Simulation summary

When infinite-layer SrCuO2 is calculated with r²SCAN, the incompressibility is 124 GPa.
We ran PBEsol on CuIn4Sb in C2/m, No. 12 and found that its incompressibility is 49 GPa.
We ran LDA on CdHgMn2Te4 in P3m1 (remark: not the ground state) and found that its maximum site-projected spin moment is 4.758 μ_B.
Experimentally, HfS3 (P21/m) has a highest zone-centre phonon of 524 cm⁻¹ (298 K, Ag mode, Raman). We ran PET-OMat-S+D3(BJ) (machine-learned potential) on HfS3 in P21/m (remark: without LO-TO splitting) and found that its highest-frequency Γ mode without LO–TO splitting is 520 cm^-1.
We ran HISS+SOC on NaCdIrH6 in F-43m, No. 216 (at 5 GPa) and found that its calculated electronic band gap is 5.07 eV.
We ran PBEsol on Na2HgSnSeS3 in P1, No. 1 and found that its mean electronic dielectric constant ε_∞ is 5.372 and its mean long-wavelength refractive index is 2.318.
When wolframite-type scandium tantalate (+1% uniaxial strain along [100]) is calculated with PBEsol (remark: without LO-TO splitting), the highest-frequency Γ mode without LO–TO splitting is 813 cm^-1.
When Al3PAs2 in P63mc, No. 186 is calculated with r²SCAN (remark: without LO-TO splitting), the highest-frequency Γ mode without LO–TO splitting is 458 cm^-1.